DFT results

When silicon dangling bond with two Si neighbors and one O neighbor, near the interface between Si(001) and HfO2 (0.6 Å into the Si from interface 2, the lower (001) face of Si against HfO2, total charge 0, reaction: Si-H + H2O → Si-OH + H2) is calculated with r²SCAN+rVV10 (remark: one path at one site in one model; not checked against measurements), the energy of the initial state relative to the neutral passivated site alone and H2O in the gas is -0.49 eV, the energy of the transition state relative to the neutral passivated site alone and H2O in the gas is 1.18 eV and the energy of the final state relative to the neutral passivated site alone and H2O in the gas is -1.36 eV.
We ran r²SCAN+rVV10 on a Si dangling bond (backed by two Si and one Ge, a centre of the Pb family) near the interface of SiO2 on Si0.5Ge0.5(001) strained to Si (0.9 Å into the Si0.5Ge0.5 from interface 1, total charge 0, reaction: Si-Cl + H2O → Si-OH + HCl) (remark: one path at one site in one model; not checked against measurements) and found that its energy of the initial state relative to the neutral passivated site alone and H2O in the gas is -0.14 eV, its energy of the transition state relative to the neutral passivated site alone and H2O in the gas is 0.52 eV and its energy of the final state relative to the neutral passivated site alone and H2O in the gas is 0.34 eV.